With DFT-PBE, we obtain for Cs2Sn2Cl3I3 in P-4m2 a calculated minimum vertical band gap of 0.771 eV.
With DFT-PBEsol, we obtain for γ-H2CdO2 (uniaxial [100] strain of -2%) a calculated minimum vertical band gap of 1.614 eV.
With optB88-vdW, we obtain for ZnSnO2 in P4mm a calculated minimum vertical band gap of 1.916 eV.
With DFT-r2SCAN, we obtain for Rb5NaSe3 in P-62m a calculated minimum vertical band gap of 1.500 eV.